Calculated properties

ωB97M-V//ωB97X-D3(BJ) gives gaseous TiCl3(PH3) (name: trichloro(phosphine)titanium) (remark: not checked against measurements) an adiabatic ionisation potential (AIP) of 7.71 eV. HSE06 ΔSCF on r2SCAN+rVV10 geometries predicts that a C atom (in C3H5O2; bonded to 2 O and C) of reacted EtCOOH (split into C3H5O2 (on Zr) and H (on O)) on hydroxylated monoclinic ZrO2(-111), with 4.5 bridging OH per nm² (coverage 0.75 per nm²) (remark: not checked against measurements; other products may be lower; less sure, as electrons probably drifted into a level that the hole pulls down) has a core-level C 1s binding-energy shift (relative to C bonded to 2 O and C in gaseous EtCOOH) of -1.79 eV. PBEsol on HSE06 geometries gives an yttrium-on-silicon substitution in alpha-quartz silicon dioxide (space group P3221) (charge +1, spin 1, about C1 symmetry, nucleus: Si with 4 O at 1.60 to 1.66 Å, 1.66 Å from the atom with the most spin) (remark: a lower, rearranged state exists; the isotropic part lacks core polarization) a Si-29 contact hyperfine constant of 20.3 MHz and a b(²⁹Si) (A∥ = a + 2b) of 0.66 MHz. RPBE//r2SCAN+rVV10 gives the reaction BH2* → BH* + H* (decomposition of an adsorbed fragment; the group's H moves to a surface Ge atom that is bonded to its site, and its B atom bonds to a surface Ge atom that is bonded to its site) at neighbouring atoms of two dimers in one row (Ge-BH2 and Ge-H) on otherwise clean Ge(001)-2×1 (2.56 nm² cell) (remark: r2SCAN+rVV10 missed its lab check on barriers; other bonds change too; the surface rearranged as it relaxed) a reaction barrier referenced to the starting point of the path of 1.40 eV and a reverse activation barrier Ea(rev) of 0.51 eV. HISS gives a lithium-on-hafnium substitution in monoclinic hafnium dioxide (total magnetic moment 1 μB for q = 0 and 0 μB for q = -1) (remark: such values missed their lab check) a Franck–Condon shift dFC in charge state 0, from the geometry of charge state -1 of 1.68 eV, an electron–phonon coupling strength (Huang–Rhys factor) in charge state 0, from the geometry of charge state -1 of 48, a ħΩ (charge 0, 0/-1 configuration coordinate) of 31 meV, a Franck–Condon shift dFC in charge state -1, from the geometry of charge state 0 of 1.75 eV, an electron–phonon coupling strength (Huang–Rhys factor) in charge state -1, from the geometry of charge state 0 of 51 and a ħΩ (charge -1, 0/-1 configuration coordinate) of 31 meV. rev-vdW-DF2//r2SCAN+rVV10 predicts that the reaction toluidine → C7H8N* + H* (by C-H scission; toluidine = p-toluidine) on bare Ru(0001) (1.01 nm² cell) (remark: not checked against measurements) has an energy of the adsorbed products relative to the separated reactants of -3.10 eV. HSE06 on r2SCAN geometries gives an O atom (bonded to 2 In and 1 Ga; 3.74 Å from the defect) at interstitial H (charge -1; as H on metal; nearest metals Ga at 1.9 Å, In at 2.0 Å, Zn at 2.5 Å, In at 3.0 Å and In at 3.1 Å) in amorphous In-Ga-Zn-O (In:Ga:Zn = 2:1:1) (remark: such values missed their lab check; a learned potential made the glass; usually not the lowest form at this charge) an electric quadrupole coupling constant C_Q of the O-17 nucleus of 4.38 MHz. r2SCAN+rVV10 gives wurtzite AlN with Mg on 4.17% of the cation sites and Ti on 4.17% of the cation sites (stress-free, one quasi-random Al44Mg2Ti2N48 cell) an ECN(Al) of 4.0, a mean Al bond length of 1.890 Å, an ECN(Mg) of 4.0, a mean Mg bond length of 2.035 Å, an ECN(Ti) of 4.0 and a mean Ti bond length of 1.919 Å. r2SCAN-D4//ωB97X-D3(BJ) predicts that dissociative electron ionisation of an isolated SnHF molecule into SnF⁺, atomic hydrogen and 2 outgoing electrons (remark: not checked against measurements) has a thermochemical onset at 0 K of 9.83 eV. r²SCAN gives a free-standing 0.48 nm diameter [001] nanowire of copper dialuminide (CuAl2) (space group I4/mcm) (wire stoichiometry Al4Cu2, 6 atoms in the 1D unit cell, temperature 300 K, axial current flow) (remark: not checked against measurements) a ballistic conductance Gb with EF shifted by -0.2 eV of 2.94 G₀, a ballistic conductance Gb with EF shifted by -0.1 eV of 1.74 G₀, a ballistic conductance Gb with EF shifted by +0.1 eV of 1.60 G₀ and a ballistic conductance Gb with EF shifted by +0.2 eV of 3.89 G₀. rev-vdW-DF2 predicts that SiH3N(CH3)2 adsorbed on the N(CH3)2-precovered Si-terminated CoSi2(111) surface (3.6 N(CH3)2/nm²) (cell cross-section 1.12 nm^2) has a longest C–N bond in the adsorbed species of 1.46 Å, a d(N–Si) in the adsorbate of 1.73 Å and a longest Si–H bond in the adsorbed species of 1.50 Å. DD-r2SCAN predicts that an arsenic substitutional neighboring a carbon substitutional in diamond cubic elemental silicon (space group Fd-3m) (total magnetic moment 0 μB for q = +1 and 1 μB for q = 0) (remark: the pair isn't bound at some charges; such barriers missed their lab check, and real ones can be far lower) has a hole capture barrier Eb (classical, CCD, initial charge state q = 0) of 0.01 eV.